Y$_{4}$Sb$_{2}$S$_{3}$ (P$\bar{3}$m1) / rVV10 / D(E) averaged from about 0.2 eV below to about 0.2 eV above E$_{F}$ 0.152 states/eV per atom / Hill shear modulus 16.29 GPa / Hill Young's modulus E$_{H}$ 42.94 GPa / stiffness matrix element C11 83.91 GPa / stiffness matrix element C12 26.92 GPa / stiffness matrix element C13 23.56 GPa
D019 Ti$_{3}$Sn (P6$_{3}$/mmc) / TM / D(E) averaged from about 0.2 eV below to about 0.2 eV above E$_{F}$ 1.082 states/eV per atom
GaAlNAs (P-4m2), on the lattice of GaAlNP / LAK / D(E) averaged from about 0.2 eV below to about 0.2 eV above E$_{F}$ 0.089 states/eV per atom
Ir2CuAl4 (R-3m) / LDA / D(E) averaged from about 0.2 eV below to about 0.2 eV above E$_{F}$ 0.264 states/eV per atom
Nb$_{4}$VMo (P$\bar{3}$m1) / optB86b-vdW / D(E) averaged from about 0.2 eV below to about 0.2 eV above E$_{F}$ 1.327 states/eV per atom
PtGe$_{2}$ (Fm$\bar{3}$m), at the lattice parameters of PtSn$_{2}$ / r2SCAN / D(E) averaged from about 0.2 eV below to about 0.2 eV above E$_{F}$ 0.483 states/eV per atom / isotropically averaged Drude plasma energy 6.017 eV / orientationally averaged ρλ figure of merit 11.71 10⁻¹⁶ Ω m²
RhPt2Sn (P4/mmm) / r2SCAN+SOC / D(E) averaged from about 0.2 eV below to about 0.2 eV above E$_{F}$ 0.590 states/eV per atom / Fermi-surface average of v$_{F}$ 3.043 10⁵ m/s
Sc$_{2}$Pd$_{2}$Zn (Immm), at the lattice parameters of Sc$_{2}$Ni$_{2}$Zn / PBEsol / D(E) averaged from about 0.2 eV below to about 0.2 eV above E$_{F}$ 0.625 states/eV per atom / isotropically averaged Drude plasma energy 4.401 eV / orientationally averaged ρλ figure of merit 12.19 10⁻¹⁶ Ω m²
Pt$_{2}$Zn$_{4}$AlSi (P$\bar{6}$m2) / HSE06 / D(E) averaged from about 0.2 eV below to about 0.2 eV above E$_{F}$ 0.128 states/eV per atom
TaCoGe (P4/nmm), +0.75% [001] uniaxial strain / PBEsol / D(E) averaged from about 0.2 eV below to about 0.2 eV above E$_{F}$ 0.431 states/eV per atom / strain energy per atom 0.696 meV per atom / uniaxial stress σ (positive in tension) 2.271 GPa
CoPt$_{3}$ (C2/m) / PBEsol+SOC / D(E) averaged from about 0.2 eV below to about 0.2 eV above E$_{F}$ 1.216 states/eV per atom / largest single-site spin moment (m$_{max}$) 1.977 μ_B / maximum magnitude of the site-projected orbital moment 0.062 μ_B; vs experimental value: CoPt3 (L1_2 ordered, Pm-3m): ordered moment 1.64 μB (for Co, bulk, chemically ordered, polarized neutron scattering)
CaAg2GaGe (I4mm) / r2SCAN / D(E) averaged from about 0.2 eV below to about 0.2 eV above E$_{F}$ 0.408 states/eV per atom / Hill shear modulus 24.30 GPa / Hill Young's modulus E$_{H}$ 65.49 GPa / stiffness matrix element C11 105.9 GPa / stiffness matrix element C12 36.88 GPa / stiffness matrix element C13 64.84 GPa
HfSnS$_{2}$Te$_{2}$ (P3m1), +1% [11$\bar{2}$0] uniaxial strain / MS-B86bl / D(E) averaged from about 0.2 eV below to about 0.2 eV above E$_{F}$ 0.208 states/eV per atom
CaY$_{2}$P (R$\bar{3}$m) / HSE06 / D(E) averaged from about 0.2 eV below to about 0.2 eV above E$_{F}$ 0.746 states/eV per atom / Fermi-surface average of v$_{F}$ 2.752 10⁵ m/s
Sc$_{5}$Co$_{4}$Ni (P4/mmm), +0.8% [100] uniaxial strain / r2SCAN / D(E) averaged from about 0.2 eV below to about 0.2 eV above E$_{F}$ 0.386 states/eV per atom / DOS spin polarization near E$_{F}$ 27.38 % / largest single-site spin moment (m$_{max}$) 1.145 μ_B / strain energy per atom 0.539 meV per atom / uniaxial stress σ (positive in tension) 1.386 GPa
CaCu2Zn2B (P4/mmm) / OFR2 / D(E) averaged from about 0.2 eV below to about 0.2 eV above E$_{F}$ 0.254 states/eV per atom